We ran PBE on Ca3PbH2 [Cmcm] and found that its E_form is -0.59 eV atom⁻¹.
When HfRu3B [Pm-3m] is calculated with r2SCAN, the B_0 is 260 GPa.
We ran r2SCAN+rVV10 on Ca(SH)2 [P-3m1] and found that its volume is 19.0 Å³ per atom.
When TmHf3Ni4 [Pm] is calculated with r2SCAN, the volumetric mass density is 11.82 g/cm3, the energy above the convex hull of competing phases is 22 meV atom⁻¹ and the electronic density of states at the Fermi level N(E_F) is 0.59 per eV per atom.
We ran r2SCAN on the nickel silicide Ni3Si [I-4] and found that its volume is 10.9 Å³ per atom.
We ran r2SCAN on the sodium osmium oxide Na5OsO6 [C2/m] and found that its magnetic moment per atom is 0.00 Bohr magnetons per atom.
We ran r2SCAN on Fe2Co2B3P [P21/m] and found that its calculated band gap E_g is 0.00 eV.
We ran PBE on the lanthanum thallium iodide La5Tl3I [P6_3/mcm] and found that its E_form is -0.54 eV atom⁻¹.
When LuCo6Ge6 [P6/mmm] is calculated with r2SCAN, the volume is 13.0 Å³ per atom.
When the sodium fluoride NaF2 [C2/m] is calculated with r2SCAN+rVV10, the volume is 12.6 Å³ per atom.
We ran r2SCAN on Ba3Fe4Ni2As6 [C2/m] and found that its maximum atomic magnetic moment μ_max is 2.86 μB, its magnetization is 0.00 T, its Fermi-level spin polarization magnitude is 0.0 % and its energy change from FM to the most stable non-FM ordering is -186 meV per magnetic atom.
We ran r2SCAN on the thorium nickel sulfide Th2Ni3S2 [P2_1/c] and found that its E_form is -1.13 eV atom⁻¹.
When LiGeIrO4 [Imma] (start: r²SCAN) is calculated with GW (G₀W₀@r2SCAN), the calculated band gap E_g is 4.06 eV.
When WBe3B2 [P6/mmm] is calculated with r2SCAN, the magnetic moment per atom is 0.00 Bohr magnetons per atom.
We ran r2SCAN+U on the strontium calcium manganese oxide Sr3CaMn2O8 [P4mm] and found that its E_form is -2.74 eV atom⁻¹.
We ran r2SCAN on the Hf-Fe-Al compound Hf6FeAl2 [P-62m] and found that its magnetic moment per atom is 0.00 Bohr magnetons per atom.
When the lithium chromium telluride LiCrTe2 [Fd-3m] is calculated with r2SCAN, the volume is 23.6 Å³ per atom.
When RbBiZrS4 [Pnma] is calculated with r2SCAN+rVV10, the volumetric mass density is 4.74 g/cm3, the energy above the convex hull of competing phases is 8 meV atom⁻¹ and the crystal binding energy relative to isolated atoms is 4.41 eV atom⁻¹.
When KRuO3 [Cmcm] is calculated with PBE, the E_form is -1.13 eV atom⁻¹.
When the lithium manganese oxide LiMn2O4 [Imma] is calculated with r2SCAN+U, the volumetric mass density is 4.26 g/cm3. In experiments on LiMn2O4 (spinel, Fd-3m), the density is 4.2 g/cm³ (theoretical density).
When Pd2PtGa [P4/mbm] is calculated with r2SCAN, the B_0 is 191 GPa.
We ran r2SCAN on the strontium copper nitride SrCuN [P4_2/mmc] and found that its E_form is -0.52 eV atom⁻¹.
We ran r2SCAN on the europium magnesium nitride EuMg2N2 [P-3m1] and found that its maximum atomic magnetic moment μ_max is 6.70 μB, its magnetization is 1.18 T, its Fermi-level spin polarization magnitude is 100 % and its energy change from FM to the most stable non-FM ordering is 0.0 meV per magnetic atom.
We ran r2SCAN on RbPH2 [P2_1/m] and found that its volume is 22.9 Å³ per atom.